Computed values

| Compound | System | Method | Remark | Result |
|---|---|---|---|---|
| amorphous SiO$_2$ surface bearing 4.1 OH per square nanometre | etch step (*O)SiF3 + H2O(g) → *OH + SiF3(OH)(g) (H2O breaking the last Si-O back bond; once the site has reacted with 2 HF), initial first coordination shell of one Si: F at 1.57, 1.57, 1.57 Å and O at 1.59 Å, in-plane cell area 1.45 nm² | r2SCAN+rVV10 | one patch of a glass that a learned potential made; one site of one small amorphous model; the surface is metastable, as it has a lower form | product-state length of the new O-H bond 0.96 Å |
| dimerized Si(100)-(2×1) with one terminal Si-H bond per dimer atom | etch step (*O)2(*SiH)SiH + H(g) → (*O)(*SiH)SiH• + *OH (H• breaking the Si-O back bond, from the O side; O inserted in two of its back bonds), 1.18 nm² slab model | r2SCAN+rVV10 | - | final-state length of the newly formed O–H bond 0.97 Å |